Simulation summary

Calculations on a neutral tellurium-on-tantalum antisite defect (Te$_\text{Ta}$) in TaZrSeTe$_3$ (No. 156) (24-atom host supercell) with r2SCAN+D3(BJ)-ATM yield a D(E) averaged from about 0.4 eV below to about 0.4 eV above E$_F$ of 0.414 states/eV per atom.
With r²SCAN, we obtain for the (110) facet of ZnCoRhMn (No. 216) (slab thickness = 8.2 Å) a magnetic moment per atom of 1.5 Bohr magnetons per atom.
With HSE, we obtain for a neutral silver-site vacancy (V$_\text{Ag}$) in ZnAgSr$_2$ (No. 123) (32-atom host supercell) a D(E) averaged from about 0.4 eV below to about 0.4 eV above E$_F$ of 0.654 states/eV per atom.
Calculations on Li3AlGa2O6 (C2/m) with GGA-PBEsol yield a mean clamped-ion dielectric constant of 3.527 and a mean long-wavelength refractive index of 1.878.
With r²SCAN, we obtain for a neutral Mn vacancy (next to 4 Cr and 4 V) in VCr2Mn3 (P4/mmm) (24-atom cell) (remark: doubtful: a missing or small moment may come from starting with too little spin, or none) a D(E) averaged from about 0.4 eV below to about 0.4 eV above E$_F$ of 1.107 states/eV per atom.
With GGA-PBEsol, we obtain for the (100) facet of Ir$_2$FeW (No. 139) (slab thickness = 3.8 Å) a surface energy σ of 3.4 J m-2.
Calculations on Al substituting for Mo in Ba2MoCrO6 (Fm-3m) (1 in 4) with PBEsol+DMFT yield a long-time d-shell moment in the paramagnet (maximum over sites) of 2.844 Bohr magnetons and a maximum equal-time d-shell moment of 3.022 Bohr magnetons.
With r²SCAN, we obtain for MnSn4Te2Se3 (Cm) a crystal density of 6.005 g cm⁻³, a mean nearest-neighbour (NN) spacing of 2.857 Å, a length of lattice vector a of 13.58 Å, a unit cell dimension b of 6.091 Å, a c-axis lattice parameter of 9.562 Å and a β (conventional cell) of 134.4 °.